Calculations on PbGe2SiSe5 (space group Cm) with MACE-MPA-0 (machine-learned potential) yield a min. optical phonon freq. at Γ (imag. as negative) of -264.1 cm-1. With PET-OMat-S (machine-learned potential), we obtain for Mg<sub>2</sub>CdZnO<sub>4</sub> (space group No. 156) (-1% biaxial strain parallel to (11-20)) a min. optical phonon freq. at Γ (imag. as negative) of 58.85 cm-1. Calculations on InS (space group P-6m2) (+1.5% biaxial strain in the (0001) plane) with PET-MAD-S 1.6+D3(BJ) (machine-learned potential) yield a min. optical phonon freq. at Γ (imag. as negative) of 23.03 cm-1. Calculations on AlGa<sub>3</sub>N<sub>4</sub> (space group No. 156) with DFT-r2SCAN yield a min. optical phonon freq. at Γ (imag. as negative) of 111.2 cm-1. Calculations on SiC (space group No. 166) (under uniaxial strain of -0.8% in the [11-20] direction) with DFT-PBE yield a min. optical phonon freq. at Γ (imag. as negative) of 198.2 cm-1. Calculations on HfSSe (space group No. 156) (under uniaxial strain of -3% in the [0001] direction) with PBE+D3(BJ) yield a min. optical phonon freq. at Γ (imag. as negative) of 112.5 cm-1. Calculations on B1 NdS (under uniaxial strain of +1.2% in the [001] direction) with DFT-PBE yield a min. optical phonon freq. at Γ (imag. as negative) of 225.8 cm-1. With DFT-PBEsol, we obtain for HfSn3O8 (space group I-42m) (on the lattice of HfZr3O8) a min. optical phonon freq. at Γ (imag. as negative) of -125.6 cm-1, an average electronic part of the relative permittivity of 5.228, an orientationally averaged refractive index in the long-wavelength limit of 2.287 and a n<sub>e</sub> − n<sub>o</sub> of -0.076. Calculations on MoSeTe (space group No. 187) with vdW-DF yield a min. optical phonon freq. at Γ (imag. as negative) of 23.35 cm-1. Calculations on WMo (space group No. 65) (-2% biaxial strain parallel to (100)) with DFT-PBE yield a min. optical phonon freq. at Γ (imag. as negative) of 142.1 cm-1. With DFT-PBE, we obtain for Mg<sub>4</sub>SeTe<sub>3</sub> (space group No. 156) a min. optical phonon freq. at Γ (imag. as negative) of 31.43 cm-1 and an average electronic part of the relative permittivity of 5.353. Calculations on InGaAsSb (space group No. 25) (+0.75% biaxial strain parallel to (001)) with PET-OMAD-S (machine-learned potential) yield a min. optical phonon freq. at Γ (imag. as negative) of 51.43 cm-1. With DFT-PBE, we obtain for rock-salt HfN (space group No. 225) (under uniaxial strain of -2% in the [001] direction) a min. optical phonon freq. at Γ (imag. as negative) of 477.0 cm-1. With r2SCAN+D3(BJ), we obtain for YBr (space group P-3m1) a min. optical phonon freq. at Γ (imag. as negative) of 19.66 cm-1. Calculations on Mg<sub>2</sub>SSe (space group No. 115) with DFT-PBEsol yield a min. optical phonon freq. at Γ (imag. as negative) of 96.48 cm-1, an average electronic part of the relative permittivity of 4.436, an orientationally averaged refractive index in the long-wavelength limit of 2.106 and a n<sub>e</sub> − n<sub>o</sub> of 0.002. Calculations on HfZrC2 (space group P4/mmm) with DFT-r2SCAN yield a min. optical phonon freq. at Γ (imag. as negative) of 179.1 cm-1. With revPBE, we obtain for wurtzite InP (space group No. 186) a min. optical phonon freq. at Γ (imag. as negative) of 52.98 cm-1. With revPBE, we obtain for Al2NP (space group R3m) (-1.5% biaxial strain in the (0001) plane) a min. optical phonon freq. at Γ (imag. as negative) of 150.5 cm-1. Calculations on LiGaAsCl (space group No. 24) (-1% biaxial strain parallel to (010)) with DFT-PBE yield a min. optical phonon freq. at Γ (imag. as negative) of 67.79 cm-1. Calculations on Ga<sub>3</sub>P<sub>2</sub>As (space group No. 156) (under uniaxial strain of +2.25% in the [0001] direction) with GFN1-xTB (tight binding) yield a min. optical phonon freq. at Γ (imag. as negative) of 55.15 cm-1. Calculations on TiMo (space group No. 65) (applied [100]–[010] shear of +2.4%) with PET-MAD-S 1.6 (machine-learned potential) yield a min. optical phonon freq. at Γ (imag. as negative) of 171.1 cm-1. With PET-MAD-S 1.6 (machine-learned potential), we obtain for an atomically thin sheet of BiSbSeTe<sub>2</sub> a min. optical phonon freq. at Γ (imag. as negative) of 37.05 cm-1. Calculations on Li<sub>2</sub>SrGeS<sub>4</sub> (space group No. 121) (+1.6% biaxial strain parallel to (001)) with DFT (LDA) yield a min. optical phonon freq. at Γ (imag. as negative) of 103.4 cm-1, an average electronic part of the relative permittivity of 5.298 and an orientationally averaged refractive index in the long-wavelength limit of 2.302. With PBE+D3(BJ), we obtain for InTe (space group Fm-3m) (-3% uniaxial strain along [001]) a min. optical phonon freq. at Γ (imag. as negative) of 75.95 cm-1. Calculations on GaAlP<sub>2</sub> (space group No. 115) (under uniaxial strain of +0.75% in the [100] direction) with DFT-PBE yield a min. optical phonon freq. at Γ (imag. as negative) of 123.2 cm-1. With r2SCAN+D4, we obtain for beta-GaSe (space group No. 194) a min. optical phonon freq. at Γ (imag. as negative) of 17.39 cm-1. With DFT-PBE, we obtain for Ta2CN (space group P-6m2) a min. optical phonon freq. at Γ (imag. as negative) of 126.1 cm-1. With EAM (force field), we obtain for Ti<sub>2</sub>CuNiAl<sub>8</sub> (space group No. 123) a min. optical phonon freq. at Γ (imag. as negative) of -115.1 cm-1. Calculations on HgZn<sub>3</sub>S<sub>4</sub> (space group No. 115) (+1.2% biaxial strain parallel to (001)) with Stillinger-Weber (force field) yield a min. optical phonon freq. at Γ (imag. as negative) of 52.33 cm-1. With MACE-MPA-0 (machine-learned potential), we obtain for wurtzite AlAs (space group P63mc) a min. optical phonon freq. at Γ (imag. as negative) of 86.00 cm-1. With DFT-PBE, we obtain for β-Sn (space group I41/amd) a min. optical phonon freq. at Γ (imag. as negative) of 40.80 cm-1. With PET-OMAD-S (machine-learned potential), we obtain for ZnTe (space group No. 186) a min. optical phonon freq. at Γ (imag. as negative) of 34.01 cm-1.